Simulation summary

DD-r²SCANH gives Ta substituting for Ti in LiNbO3-type MgTiO3 in R3c (1 in 8) a calculated energy separation between the highest filled and lowest empty states of 0.000 eV, a total spin magnetic moment of the cell of 1 Bohr magnetons and a max. atomic spin moment ms of 0.245 Bohr magnetons.
MS1 gives neutral Vac_Fe in orthorhombic TaFeAs in Pnma (24 atoms per supercell) a density of states N(E) averaged over approximately EF ± 0.4 eV of 0.544 states/eV per atom.
HSE gives the (001) surface of BaZnCl4 in Pbcn (10.2 Å film) a surface energy of 0.15 J/m².
SOGGA gives a neutral In-on-Al antisite (next to 3 P and 1 Sb) in InAlPSb in R3m (32-atom cell, from the pure elements) (remark: doubtful: it includes the strain energy of another functional's geometry) a ΔEf of -0.02 eV.
r²SCAN gives hexagonal BaCaNi4Ge2 in P-6m2 a density of states N(E) averaged over approximately EF ± 0.2 eV of 0.644 states/eV per atom.
HSE gives Al substituting for Ru in SrRuO3 in I4/mcm (12.5% Al) a total spin magnetic moment of the cell of 15 Bohr magnetons and a max. atomic spin moment ms of 1.456 Bohr magnetons.
BEEF-vdW gives monoclinic Hf3Ta2Se10 in C2/m (remark: doubtful: it includes the strain energy of another functional's geometry) a formation enthalpy of -1.06 eV atom⁻¹.
GGA-PBEsol gives the (010) face of monoclinic BeZnS2 in Cm (slab thickness = 9.0 Å) a surface energy of 0.59 J/m².
HSE06+D3(BJ) gives Al_Sn (site 4 of 4) in trigonal Sn4S6SeTe in P3m1 (1 out of 16) (remark: doubtful) a substitution energy E_sub of -0.93 eV.
r²SCAN gives Au_Zn in tetragonal MgAgZn2 in I4/mmm (1 out of 16) a mean distance between the dopant and its 12 nearest neighbours of 2.847 Å and a relative change in volume per atom of 0.522 %.
LDA gives neutral Ga_In (site 5 of 5) in triclinic In5Ga2As7 in P1 (relative to the pure elements, supercell of 28 atoms) a ΔEf of -0.18 eV.
HISS gives the (100) face of orthorhombic Au2In2Bi in Cmc21 (slab thickness = 8.6 Å) a calculated electronic band gap of 0.00 eV.
GGA-PBEsol gives the (10-10) face of hexagonal VSn in P6/mmm (slab thickness = 12.5 Å) a surface energy of 1.53 J/m².
r²SCAN gives the (100) face of tetragonal BaCaLa in P4/nmm (slab thickness = 9.8 Å) a vacuum work function of 2.55 eV.
GGA-PBEsol gives a film with its surfaces parallel to the (100) planes of KMnF3 (approx. thickness 9 Å, Cl instead of the outermost F) a valence band maximum below the vacuum level of 5.12 eV.
LDA gives the (110) face of tetragonal Sr3Ca4Zn in P4/mmm (slab thickness = 5.5 Å) (remark: doubtful: it includes the strain energy of another functional's geometry) a surface energy of 0.66 J/m².
r²SCAN predicts that the (110) face of tetragonal Ti2Pt2InBi in I-42d (slab thickness = 6.6 Å) has a surface energy of 1.58 J/m².
r²SCAN+SOC predicts that the (101) face of tetragonal PdZnIn4 in P4/mmm (slab thickness = 7.4 Å) (remark: doubtful: it includes the strain energy of another functional's geometry) has a surface energy of 0.70 J/m².
r²SCAN gives a neutral Se-on-S antisite (site 2 of 3) in GaAsS3Se in P1 (36-atom cell, from the pure elements) a ΔEf of 0.15 eV.
HSE gives the (10-10) face of hexagonal VNiGa in P63/mmc (slab thickness = 10.7 Å) a density of states N(E) averaged over approximately EF ± 0.2 eV of 0.626 states/eV per atom.
OFR2 predicts that PuSb in Fm-3m has a formation enthalpy of -0.86 eV atom⁻¹. Experimentally, it has a formation enthalpy of -150 kJ/mol (298 K).
HSE03 gives the (100) surface of FePtNi in C2 (8.5 Å film) a magnetic moment per atom of 1.54 Bohr magnetons per atom.
r²SCAN+SOC gives neutral Pt_Hf in cubic HfPtNiZn in F-43m (32 atoms per supercell) a density of states N(E) averaged over approximately EF ± 0.4 eV of 0.550 states/eV per atom.
HSE predicts that Sb substituting for Bi in Sc4BiSe2 in P21/m (1 in 4) has a substitution energy E_sub of -0.67 eV.